Simulation summary

1. Y2Se3 (R-3): WC (remark: doubtful: it includes the strain energy of another functional's geometry) E_form -1.9 eV/atom
2. tetragonal CoScTaZn (#99): MACE-MPA-0 (machine-learned potential) E_form -0.2 eV/atom
3. trigonal CoH6LiNa2 (#164): PBEsol E_form -0.3 eV/atom
4. monoclinic As3Ba (#14): SevenNet-0 (machine-learned potential) E_form -0.6 eV/atom
5. trigonal Ni2RuSi4V2 (#156): LDA E_form -0.2 eV/atom
6. trigonal Co3Cu5Pt4 (#156): rVV10 (remark: doubtful: it includes the strain energy of another functional's geometry) E_form 0.1 eV/atom
7. CaSnBi2O8 (Immm): mBEEF (remark: doubtful: it includes the strain energy of another functional's geometry) E_form -1.5 eV/atom
8. cubic Ca4STe3 (#221): optB88-vdW E_form -1.9 eV/atom